Computed values

We ran r2SCAN+rVV10 on AuTa2Se6 in No. 12 and found that its second-order elastic constant C11 is 40.3 GPa, its second-order elastic constant C12 is 11.1 GPa, its second-order elastic constant C13 is 18.1 GPa, its second-order elastic constant C22 is 149 GPa, its second-order elastic constant C23 is 28.5 GPa and its second-order elastic constant C33 is 135 GPa. We ran DFT-r2SCAN on ZrTi2Ni3PdAs4 in Pm and found that its second-order elastic constant C44 is 66.6 GPa, its second-order elastic constant C55 is 53.8 GPa, its second-order elastic constant C66 is 77.7 GPa, its second-order elastic constant C15 is 4.6 GPa, its second-order elastic constant C25 is -1.6 GPa and its second-order elastic constant C35 is 5.8 GPa. We ran r2SCAN+rVV10 on C23H30O9 in P1 and found that its second-order elastic constant C11 is 22.3 GPa, its second-order elastic constant C12 is 8.1 GPa, its second-order elastic constant C13 is 6.0 GPa, its second-order elastic constant C22 is 15.7 GPa, its second-order elastic constant C23 is 7.2 GPa and its second-order elastic constant C33 is 15.1 GPa. We ran r2SCAN+rVV10 on La5BiTe4 in I4/mmm and found that its second-order elastic constant C11 is 96.2 GPa, its second-order elastic constant C12 is 68.7 GPa, its second-order elastic constant C13 is 13.3 GPa, its second-order elastic constant C33 is 149 GPa, its second-order elastic constant C44 is 12.5 GPa and its second-order elastic constant C66 is 69.1 GPa. We ran r2SCAN+rVV10 on GeN4H10F6 in No. 14 and found that its second-order elastic constant C46 is 2.0 GPa. When La14InSn in P4/mmm is calculated with DFT-r2SCAN, the second-order elastic constant C11 is 59.7 GPa, the second-order elastic constant C12 is 4.0 GPa, the second-order elastic constant C13 is 21.1 GPa, the second-order elastic constant C33 is 52.9 GPa, the second-order elastic constant C44 is 27.0 GPa and the second-order elastic constant C66 is 11.9 GPa. When SrMg2Al2N4 in No. 8 is calculated with DFT-r2SCAN, the second-order elastic constant C46 is -0.6 GPa. When In4P6N12S in Cm is calculated with DFT-r2SCAN, the second-order elastic constant C44 is 23.2 GPa, the second-order elastic constant C55 is 94.0 GPa, the second-order elastic constant C66 is 68.8 GPa, the second-order elastic constant C15 is -9.7 GPa, the second-order elastic constant C25 is -3.3 GPa and the second-order elastic constant C35 is -7.8 GPa.